DFT results

(10-11) SrMg2As2 surface (space group No. 164), film thickness 16.9 Å | BEEF-vdW | E_vac − E_CBM: 2.65 eV
PbGeTeO6 (space group P312), (11-20) surface, 7.7 Å film | HISS+SOC | E_vac − E_CBM: 4.01 eV
(1 0 0) Ga4GeSb2Te surface (space group No. 121), film thickness 9.0 Å | r2SCAN | E_vac − E_CBM: 4.20 eV
(0 1 0) CuGa2AsSe2 surface (space group No. 36), film thickness 10.3 Å | r²SCAN+D3(BJ)-ATM | E_vac − E_CBM: 3.87 eV
(1 0 0) Hg2ZnTe3 surface (space group No. 119), film thickness 6.7 Å | r²SCAN+D3(BJ) | E_vac − E_CBM: 3.90 eV
(1 0 0) Mg2Cd3S5 surface (space group No. 119), film thickness 6.1 Å | r2SCAN | E_vac − E_CBM: 3.62 eV
(1 0 0) CsGaBr4 surface (space group No. 62), film thickness 18.2 Å | PBEsol | E_vac − E_CBM: 3.28 eV
Na2LiPSe4 (space group I-4), (100) surface, 3.6 Å film | HISS | E_vac − E_CBM: 3.05 eV
(0 1 0) CsRbTlBi surface (space group No. 44), film thickness 15.7 Å | LDA | E_vac − E_CBM: 2.42 eV
(0 0 1) pyrite-type GeN2 surface, film thickness 4.7 Å | LDA | E_vac − E_CBM: 4.23 eV
As2O3 (space group No. 5), atomically thin sheet, 4L | BEEF-vdW | E_vac − E_CBM: 2.38 eV
(10-10) alpha-UO3 surface (space group No. 164), film thickness 16.3 Å | PBEsol | E_vac − E_CBM: 5.62 eV
(1 1 0) Mg2GeO4 surface (space group No. 55), film thickness 8.9 Å | MS-PBEl | E_vac − E_CBM: 3.01 eV
Ag2BrI (space group No. 186), atomically thin sheet, 2L | r²SCAN+D3(BJ) (remark: doubtful) | E_vac − E_CBM: 4.67 eV
(11-20) Cd5SSe3Te surface (space group No. 160), film thickness 8.6 Å | PBEsol+D3 | E_vac − E_CBM: 4.07 eV
(0 0 1) BeP2 surface (space group No. 92), film thickness 12.7 Å | HSE06 | E_vac − E_CBM: 3.79 eV
(0 1 0) SbGaS2Te surface (space group No. 9), film thickness 13.9 Å | HISS | E_vac − E_CBM: 4.01 eV
(11-20) BaOsFeO6 surface (space group No. 149), film thickness 7.6 Å | PBEsol | E_vac − E_CBM: 5.18 eV
(0 1 0) Cd4ZnS5 surface (space group No. 44), film thickness 10.2 Å | HSEsol | E_vac − E_CBM: 4.01 eV
SrPb2Te3 (space group P-3m1), (11-20) surface, 6.9 Å film | r2SCAN | E_vac − E_CBM: 3.70 eV
Sn3AsTe2, (110) film, about 12 Å thick (on the ordered crystal's own axes), with Hf for the outermost Sn | r2SCAN | E_vac − E_CBM: 3.76 eV
GeS, atomically thin sheet | r2SCAN (remark: doubtful) | E_vac − E_CBM: 3.92 eV
scheelite-type CsTcO4 (space group I41/a), (001) surface, 7.0 Å film | PBEsol | E_vac − E_CBM: 3.56 eV
(11-20) CuGaTe2 surface (space group No. 156), film thickness 6.4 Å | HSE06 (remark: doubtful: this k-mesh is coarse for a metal) | E_vac − E_CBM: 4.26 eV